Calculated properties

Calculations on CdMgZn2Se2Te2 (Cmm2) with GGA-PBE yield a volume of 29 Å³/atom.
Calculations on GeC5 (P3m1) with SevenNet-0 (machine-learned potential) yield a volume of 7 Å³/atom.
Calculations on Ti2TaGe3 (P2/c) with BLYP yield a volume of 18 Å³/atom.
Calculations on La3Au4Sn4 (Immm) with GGA-PBEsol yield a volume of 24 Å³/atom.